Within r²SCAN, a substitutional Ag impurity in Nb [Im-3m] is found to have a q_Bader(Ag) of -1.09 e, a μ(Ag) of 0 μ_B, a defect relaxation volume of -0.9 Å3 and a minimum Ag-Nb distance of 2.91 Å.